{"compound": "am-In2O3", "system": "In atom (bonded to 5 O at 2.06 to 2.41 Å), melt-quench model no. 6, without defects", "method": "LAK on r²SCAN geometries", "remark": "such values missed their lab check, which had only other elements; a learned potential made the glass", "quadrupole coupling C_Q of ¹¹⁵In [MHz]": 227}
{"compound": "GaSb (F-43m) with Ge on 1.56% of the Ga sites (2.7×10²⁰ cm⁻³)", "system": "periodic array of neutral dopants, at the undoped r2SCAN+rVV10 lattice, no spin-orbit coupling", "method": "r2SCAN meta-GGA", "remark": "not checked against measurements", "number of free electrons per dopant": 1}
{"compound": "[MoOF(OH)3(H2O)]⁻/[MoF(OH)5]²⁻ redox couple in water", "method": "PBE0-D3(BJ)/SMD//B3LYP-D4 with 12 explicit outer waters", "remark": "the method's mean absolute error on like measurements is 0.19 V", "standard reduction potential vs SHE [V]": -0.83}
{"compound": "h-BN", "space_group": "P63/mmc", "system": "Mg on B's site, at the measured lattice, charge +1, spin 1, about C3v symmetry, nucleus: B with 3 N at 1.44 to 1.45 Å, 3.82 Å from the atom with the most spin, mean of 3 alike", "method": "PBEsol on HSE06 geometries", "isotropic ¹¹B hyperfine coupling a [MHz]": -0.81, "axial ¹¹B hyperfine coupling b (A∥ = a + 2b) [MHz]": 0.24, "quadrupole coupling eQVzz/h of ¹¹B [MHz]": 3.44, "net spin on the atom (in its Voronoi cell) [electrons]": -0.001}
{"compound": "substitutional Ru on Mo sites at the (114)[1-10] symmetric tilt grain boundary of C11b-MoSi2", "system": "energetically preferred site, 0.81 nm² of boundary area per solute atom", "method": "r2SCAN meta-GGA", "shortest Ru-Si distance from the solute [Å]": 2.42, "shortest Ru-Mo distance from the solute [Å]": 3.06, "Bader charge of the Ru solute [e]": -0.88, "Hirshfeld magnetic moment of the Ru solute [μB]": 0.00, "Voronoi volume of the Ru solute [Å³]": 13.8}
{"compound": "monoclinic HfO2", "space_group": "P21/c, No. 14", "system": "nearest-neighbor W_Hf–Va_O pair, 4-fold Hf-coordinated O site, mean distance 2.20 Å, total magnetic moment 2 μB for q = +2 and 1 μB for q = +1, metastable configuration for q = +2", "method": "r2SCAN meta-GGA", "remark": "such values missed their lab check", "emission width at 0 K (electron capture at charge +2) [eV]": 0.47}
{"compound": "RhSi", "space_group": "Pnma, No. 62", "system": "Zn_i diffusion, lattice parameters b < a < c", "method": "r2SCAN meta-GGA", "Bader charge of Zn (at the transition state) [e]": 0.34, "magnetic moment of Zn (at the transition state) [μB]": 0, "relaxation volume (at the transition state) [Å³]": 16.8, "shortest Zn-Si distance (at the transition state) [Å]": 2.37, "shortest Zn-Rh distance (at the transition state) [Å]": 2.37}
{"compound": "fluorinated α-Al2O3(0001), with 10.2 F per nm²", "system": "reaction Al(acnac)2* + F* + Hacnac(g) → Al(acnac)3* + HF(g) (acnac = 4-iminopent-2-en-2-olate) at a top Al atom (originally bonded to 3 F and 3 O), in a rebuilt form of the surface, 1.37 nm² cell", "method": "r²SCAN+rVV10", "remark": "not checked against measurements; a state may be metastable; crowded by its periodic images; the surface has many rebuilt forms, and lower ones may exist", "reaction energy of the ligand's uptake [eV]": 0.15}
{"compound": "the reaction Sc(MeCp)3* → Sc(cyclo[C(CH2)CHCHCHCH])(MeCp)2* + H* on Al/Sc-terminated Al3Sc(111) precovered with 2.0 (MeCp) per nm²", "system": "2.03 nm² cell", "method": "RPBE//rev-vdW-DF2", "remark": "the surface itself rearranges; any barrier to entering the layer is left out", "energy of the transition state relative to the gas-phase reactant [eV]": 2.09}
{"compound": "HfSiO4 in non-crystalline form", "system": "reaction Si-O + HBr → Si-Br + H-O of one molecule with one Si-O bond, one bond chosen as representative, 1.62 Å long, coordination 4 O at the attacked Si and 2 Si at the leaving O, angle at that O 138°", "method": "transition-state theory on r²SCAN+rVV10", "remark": "not checked against measurements; a learned potential made the glass; may be several orders of magnitude too high; the search is unsure in glasses with a metal; rough, as the saddle's unstable mode wasn't resolved; no tunnelling or back reaction", "log10 of the rate constant in s⁻¹ (once the molecule is beside the bond, 25 °C)": -19.8, "log10 of the rate per bond in s⁻¹ (in equilibrium with the gas at 1 bar, 25 °C)": -31.5}
{"compound": "OH-terminated m-ZrO2(-111) (4.5 bridging OH nm⁻²)", "system": "surface Zr atom (bonded to 6 O, and to N of the adsorbate; 1.5 Å below the adsorbate-free surface's top heavy atom) beside the adsorbed product of the step O-Zr(C5H5)(NMe2)2* + O3 → O-Zr(C5H5)(NMe2)(NMeCH2-OOOH)* (earlier: ZrCp(NMe2)3 binds at O-H and loses NMe2 as HNMe2), θ = 0.75 nm⁻²", "method": "HSE06 ΔSCF on r²SCAN+rVV10 geometries", "remark": "its lab check passed, but had no case like this; its calibration, in a metal, may not carry over; the product may have lower forms; less sure for a transition metal in a compound", "core-level Zr 3d5/2 binding energy (from the vacuum level of the adsorbate-free surface, calibrated to one measured line) [eV]": 185.88}
{"compound": "protonolysis reaction Ta(CH3)3Cl2(g) + N2H4(g) → Ta(NH2NH)(CH3)3Cl(g) + HCl(g)", "method": "r²SCAN-D4 on a saddle from the learned potential OrbMol-v2", "remark": "not checked against measurements; DFT didn't confirm this saddle", "transition-state electronic energy relative to the separated reactants (singlet path, step 1 of 2) [kJ/mol]": -13.8}